With HSE, we obtain for the (11-20) face of ordered Hg0.5Zn0.5S0.5Se0.5 (P3m1, trigonal) (8.1 Å thick) a calculated bandgap energy of 2.18 eV.
Calculations on neutral Va(Ga) in InGaAlAs3 (Pmm2, orthorhombic) (relative to the pure elements, supercell of 24 atoms) with revPBE (remark: doubtful: it includes the strain energy of another functional's geometry) yield a defect formation energy of 2.39 eV.
With SevenNet-0 (machine-learned potential), we obtain for Si(Ge) in Ni2Ge (P6_3/mmc, hexagonal) (1 in every 12 substituted) a ΔE_sub of -0.69 eV.
With GGA-PBE, we obtain for the (11-20) face of CdHgZnSe3 (P3m1, trigonal) (6.3 Å thick) a CBM depth below vacuum of 4.20 eV.
Calculations on the (110) face of Fe2CoNi (P4/mmm, tetragonal) (4.1 Å thick) with GGA-PBE yield a mean distance to the closest neighbouring atom of 2.376 Å, a separation of the film's two opposite outermost atomic planes of 2.200 Å and a smallest interatomic separation of 2.367 Å.
With SCAN, we obtain for an ultrathin sheet of Ga6Te3Se2S (remark: doubtful: it includes the strain energy of another functional's geometry) an enthalpy of mixing from the two-dimensional end members Ga2TeSe and Ga2TeS of the same structure type of -1.284 meV/atom.
With MACE-MPA-0 (machine-learned potential), we obtain for V substituting for W in WMoSi4 (P4/mmm) (1 in 4) a ΔE_sub of -0.24 eV.
With PBE+D3(BJ), we obtain for neutral Va(Hf) in CdI2-type HfS2 (biaxially strained by -3% in the (0001) plane, supercell of 27 atoms, hafnium-rich) (remark: doubtful: the cell, or its vacuum, may be too small for this result) a defect formation energy of 7.14 eV.
Calculations on an ultrathin sheet of ordered InSe0.5S0.5 (Cm, monoclinic) (3 layers thick) with LDA yield a CBM depth below vacuum of 4.28 eV.
With SevenNet-0 (machine-learned potential), we obtain for neutral H(i) in Mg2ZnO3 (P-3m1, trigonal) (relative to the pure elements, supercell of 48 atoms) a defect formation energy of 2.66 eV.
Calculations on In(Cd) (site 6 of 6) in Cd6ZnTe7 (Cm, monoclinic) (with 16.7% indium) with r²SCAN yield a lattice constant a of 15.32 Å, a b-axis lattice constant of 4.623 Å, a lattice parameter c of 13.96 Å, an avg. dopant–NN distance (4 neighbors) of 2.952 Å and a relative change in volume per atom of 2.740 %.
With MACE-MPA-0 (machine-learned potential), we obtain for Pt(Ni) (3-fold site) in Fe3Ni20B6 (Fm-3m, cubic) (1 in every 20 substituted) a ΔE_sub of 0.02 eV.
With GGA-PBE, we obtain for a neutral Hf interstitial in HfZrO4 (P21) (24-atom cell) a max. displacement of host atoms of 0.284 Å.
With Stillinger-Weber (force field), we obtain for the (100) face of Cd2ZnS3 (C2, monoclinic) (6.0 Å thick) an E_surf of 1.01 J/m2.
Calculations on ordered CdTe0.25Se0.75 (P-43m, cubic) with PET-MAD-S 1.6+D3(BJ) (machine-learned potential) yield a G_Hill of 14.21 GPa, a VRH-averaged elastic modulus E of 38.69 GPa, a formation energy referenced to the F-43m phases of CdTe and CdSe of 10.95 meV/atom, a Poisson's ratio (Voigt–Reuss–Hill average) of 0.362, a longitudinal sound velocity vl (polycrystalline) of 3.404 km s⁻¹ and a speed of sound (shear waves, polycrystal) of 1.585 km s⁻¹.
Calculations on an ultrathin sheet of ordered Hf0.5Zr0.5SSe with AM05 yield a CBM depth below vacuum of 5.32 eV.
Calculations on neutral Va(Al) in Th2AlH4 (I4/mcm, tetragonal) (relative to the pure elements, supercell of 42 atoms) with r²SCAN yield a defect formation energy of 1.65 eV.
With GGA-PBE, we obtain for the (001) face of α-Bi2Pd (22.4 Å thick) a DOS within ~0.2 eV of EF of 0.449 states/eV per atom.
With GGA-PBE, we obtain for Cl(S) in Hf2S (Cmcm, orthorhombic) (doped at 1 in 8, biaxially strained by -0.75% in the (11-20) plane) a lattice constant a of 3.401 Å, a b-axis lattice constant of 5.814 Å, a lattice parameter c of 11.70 Å, an avg. dopant–NN distance (6 neighbors) of 2.669 Å and a relative change in volume per atom of -0.145 %.
Calculations on PtNiSi2 (Pmn2_1, orthorhombic) with WC yield a cell volume per atom of 13.6 A^3/atom.
Calculations on Br(S) (next to 3 Ga and 1 Li) in LiGaS2 (R3m, rhombohedral) (with 25% bromine) with GGA-PBE (remark: doubtful: the moment doesn't fit the electron count, so bands are partly filled on this k-mesh) yield a net μ_spin per cell of 0.673 μ_B and a maximum spin magnetic moment on a single atom of 0.214 μ_B.
Calculations on an ultrathin sheet of Hf2VSe6 with GGA-PBEsol (remark: doubtful: it includes the strain energy of another functional's geometry) yield a heat of formation of -1.04 eV/atom.
Calculations on neutral Al(i) in ordered Ga0.5Al0.5N (P3m1, trigonal) (32-atom supercell at +2% equibiaxial strain parallel to (0001), pure elements as reservoirs) with LDA (remark: doubtful: it includes the strain energy of another functional's geometry) yield a defect formation energy of 6.20 eV.
With GGA-PBEsol, we obtain for the (0001) face of MnCo2 (P-3m1, trigonal) (5.9 Å thick) (remark: doubtful) an E_surf of 2.56 J/m2.